We ran r2SCAN+rVV10 on the reaction PH3(g) → PH2* + H* (dissociative adsorption; PH2 goes to the Ga atom and H to the Sb atom) at two bonded surface atoms (bare Ga and bare Sb) on adsorbate-free GaAs(110) (1.35 nm² slab cell) and found that its P-Ga distance at the transition state (a bond that the reaction forms) is 2.46 Å, its H-Sb distance at the transition state (a bond that the reaction forms) is 2.07 Å, its P-H distance at the transition state (a bond that the reaction breaks) is 1.98 Å and its lower bound on the transition state's imaginary frequency is 661 cm-1.